Q: What does PBEsol give for Ni substituting for Ga in gallium(III) nitride (GaN) (q = -1, 2 unpaired spins) (remark: from a small supercell, whose images affect the defect strongly; sensitive to a small gap between the defect's levels)?
A: The stretching force constant between Ni and N (the nearest N) is 4.7 eV/Å², the stretching force constant between Ni and N (the 2nd to 3rd nearest N) is 5.4 eV/Å² and the stretching force constant between Ni and N (the 4th nearest N) is 5.2 eV/Å².